We ran hybrid DFT (HSE06) on a (100)-oriented slab of CuPd₂Sc (thickness ≈ 10 Å, indexed as {110} in the underlying tetragonal cell, Mn substituted for the outermost Cu) and found that its E_vac − EF is 3.91 eV.
When monoclinic SnCdO₂ (Pm, monoclinic) is calculated with hybrid DFT (HSE06), the calculated maximum bandgap in the neighbourhood of the Fermi energy is 0.990 eV and the calculated energy gap between occupied and unoccupied states is 0.990 eV.
We ran PBEsol+DMFT on a (0001)-oriented slab of MnCr₂ (~12 Å thick ({111} of the parent cubic lattice), outermost Cr replaced by V) and found that its max. long-lived d moment (PM state) is 0.690 μ_B, its maximum instantaneous local moment of a d shell is 2.095 μ_B and its quasiparticle mass renormalisation is 1.419.
When monoclinic LaCa₂SbO₆(001) surface (P2₁/c, monoclinic) (film 4.1 angstroms in thickness) is calculated with MACE-MPA-0 (machine-learned potential), the γ_surf is 1.38 J/m².
We ran hybrid DFT (HSE06) on neutral V(Bi) in a sheet of RhBiBr₆ (32 atoms/cell) and found that its calculated maximum bandgap in the neighbourhood of the Fermi energy is 1.505 eV, its calculated energy gap between occupied and unoccupied states is 1.103 eV, its M_tot per cell is 3 μ_B and its maximum atom-resolved spin moment is 0.349 μ_B.
We ran r2SCAN+SOC on a neutral Ta vacancy in TaNbIn (I4mm) (27-atom cell) and found that its average DOS within approximately ±0.4 eV of the Fermi level is 0.755 states/eV per atom.
We ran GAM on neutral V(Ta) in hexagonal TaHfB₄ (P6/mmm, hexagonal) (relative to the pure elements, supercell of 54 atoms) (remark: doubtful: it includes the strain energy of another functional's geometry) and found that its ΔEf is 4.04 eV.
We ran DFT (LDA) on the (112̄0) surface of rhombohedral magnesium cyanamide (MgCN₂) (R3̄m, rhombohedral) (film 8.2 angstroms in thickness) and found that its ionisation energy is 5.60 eV.
When CdAt2 (C2/m) is calculated with r2SCAN+rVV10, the average volume per atom is 38.7 Å3/atom.
We ran HISS on rhombohedral Al₃InBAs₅(112̄0) surface (R3m, rhombohedral) (film 7.9 angstroms in thickness) and found that its calculated lowest direct bandgap is 2.016 eV.
When neutral V(Ga) (site 1 of 2) in tetragonal AlGa₂InAs₄ (I4̄, tetragonal) (relative to the pure elements, supercell of 32 atoms) is calculated with r2SCAN+D3(BJ)-ATM, the ΔEf is 3.88 eV.
When B(C) (site 4 of 6) in triclinic Sn₃Si₅C₆Ge₂ (P1, triclinic) (site fraction 1/12) is calculated with DFT (LDA), the average DOS within approximately ±0.4 eV of the Fermi level is 0.060 states/eV per atom.
We ran hybrid DFT (HSE06) on Sr(K) in tetragonal Sc₂K₂As₂O (I4/mmm, tetragonal) (site fraction 1/10) and found that its calculated maximum bandgap in the neighbourhood of the Fermi energy is 0.616 eV and its calculated energy gap between occupied and unoccupied states is 0.000 eV.
We ran hybrid DFT (HSE06) on orthorhombic Cu₃Pt₆WMo₂ (Cmmm, orthorhombic) and found that its average DOS within approximately ±0.4 eV of the Fermi level is 0.408 states/eV per atom.
When the (110) surface of VIr2Zn (P4/mmm) (5.9 Å film) is calculated with rev-vdW-DF2 (remark: doubtful), the average DOS within approximately ±0.2 eV of the Fermi level is 0.863 states/eV per atom.
When rhombohedral Nb₂TaTiC₃(112̄0) surface (R3m, rhombohedral) (film 7.8 angstroms in thickness) is calculated with DFT (r2SCAN), the average DOS within approximately ±0.2 eV of the Fermi level is 0.547 states/eV per atom.
When neutral V(Al) in hexagonal AlMg₃B₈ (P6/mmm, hexagonal) (relative to the pure elements, supercell of 48 atoms) is calculated with mBEEF, the ΔEf is 2.05 eV.
We ran r2SCAN+rVV10 on neutral Si(Ni) in tetragonal NiLaSiN (P4/nmm, tetragonal) (32 atoms/cell) and found that its average DOS within approximately ±0.4 eV of the Fermi level is 0.342 states/eV per atom.
When orthorhombic CoTa₅ (Cmmm, orthorhombic) is calculated with DFT (PBEsol), the bulk elastic modulus is 217 GPa.
We ran DFT (r2SCAN) on monoclinic Sc₈Te₉Se₃ (Pm, monoclinic) and found that its average distance d_avg from Se to the 4 nearest atoms is 2.877 Å and its average distance d_avg from Te to the 4 nearest atoms is 2.986 Å.
When rhombohedral Cu₂NiBa(112̄0) surface (R3̄m, rhombohedral) (film 6.2 angstroms in thickness) is calculated with hybrid DFT (HSE06), the average DOS within approximately ±0.2 eV of the Fermi level is 0.462 states/eV per atom.
We ran r2SCAN+D3(BJ)-ATM on Sn(As) in tetragonal Ir₂SrAs₂ (I4/mmm, tetragonal) (site fraction 1/10) and found that its average DOS within approximately ±0.4 eV of the Fermi level is 0.380 states/eV per atom.
We ran HSEsol on tetragonal Hf₃Mg₅(110) surface (P4/mmm, tetragonal) (film 6.6 angstroms in thickness) and found that its average DOS within approximately ±0.2 eV of the Fermi level is 0.634 states/eV per atom.
We ran DFT (r2SCAN) on IrCo4Al5 (P4/mmm) and found that its average volume per atom is 11.7 Å3/atom.
We ran r2SCANh on Ge(Sn) in kesterite-type CZTSe (site fraction 1/4) and found that its calculated energy gap between occupied and unoccupied states is 0.692 eV.
We ran DFT (r2SCAN) on hexagonal HfBaAs₂(112̄0) surface (P6₃/mmc, hexagonal) (film 10.0 angstroms in thickness) and found that its γ_surf is 0.84 J/m².
We ran vdW-DF2 on neutral Yᵢ in tetragonal ScY₄P₅ (I4/m, tetragonal) (relative to the pure elements, supercell of 30 atoms) (remark: doubtful: it includes the strain energy of another functional's geometry) and found that its ΔEf is 3.65 eV.
When Se substituting for P (next to 3 Nb and 3 Ti) in TiNb3C2P2 (P3m1) (1 in 8) is calculated with BEEF-vdW, the average DOS within approximately ±0.4 eV of the Fermi level is 0.322 states/eV per atom.
We ran HISS on Ga(Al) (site 3 of 3) in monoclinic Al₃InP₄ (Cm, monoclinic) (site fraction 1/18) and found that its calculated maximum bandgap in the neighbourhood of the Fermi energy is 2.688 eV and its calculated energy gap between occupied and unoccupied states is 2.688 eV.
We ran hybrid DFT (HSE06) on tetragonal Zn₅NbZr₄(110) surface (P4/mmm, tetragonal) (film 9.5 angstroms in thickness) and found that its E_vac − EF is 4.14 eV.
We ran DFT (PBEsol) on neutral V(Te) (site 2 of 2) in a sheet of In₈Te₂Se₃S₃ (32 atoms/cell) (remark: doubtful) and found that its ionisation energy is 5.47 eV.
We ran DFT (PBEsol) on neutral Cr(Sb) in tetragonal Pt₆CrSb (P4/mmm, tetragonal) (relative to the pure elements, supercell of 32 atoms) and found that its ΔEf is -0.28 eV.